First-principles data

[r²SCAN] Pt3AuZn4 (space group P4/mmm), Ni substituting for Pt (site 2 of 2), 1 in 12: substitutional energy = 0.82 eV
[SevenNet-0 (machine-learned potential)] HgSe2Te, Sb(Se) in a sheet, 1 in every 24 substituted: substitutional energy = 0.16 eV